First-principles data

LDA on r²SCAN+rVV10 geometries predicts that a free-standing (111) film of 8 cation layers cut from polar orthorhombic (Pca21) HfO2 (polar axis c, in-plane lattice relaxed, with areas as cut, bare) (remark: not checked against measurements; includes the effect of the field from its faces' net charge) has a surface excess energy per unit area relative to the parent crystal, averaged over both sides of 1.735 J m-2 and an energy with respect to the bulk monoclinic (P21/c) phase of 352.6 meV per cation.
PBEsol on r²SCAN+rVV10 geometries predicts that a free-standing (010) film of 8 cation layers cut from non-polar orthorhombic (Pbcn) ZrO2 (indexed on a 5.0 × 5.6 × 5.2 Å cell, bare) (remark: not checked against measurements; the Pbcn crystal isn't quite a minimum; the film left that phase as it relaxed, and what it became depends on the search) has a surface excess energy per unit area relative to the parent crystal, averaged over both sides of 0.996 J m-2, an energy with respect to the bulk monoclinic (P21/c) phase of 362.1 meV per cation and a vacuum-level difference ΔE_vac between the two sides (absolute value) of 0.00 eV.
HSE06 on r²SCAN+rVV10 geometries gives a vacuum-separated Hf0.5Zr0.5O2 (111) slab containing 2 cation planes and constructed from the nonpolar orthorhombic structure (space group Pbcn) (pristine surface, alternating planes of hafnium and zirconium, indexed using lattice parameters 4.9, 5.7 and 5.2 Å) (remark: not checked against measurements; the film left that phase as it relaxed, and what it became depends on the search) a surface excess energy per unit area relative to the parent crystal, averaged over both sides of 1.207 J m-2, an energy with respect to the bulk monoclinic (P21/c) phase of 995.0 meV per cation and a vacuum-level difference ΔE_vac between the two sides (absolute value) of 0.01 eV.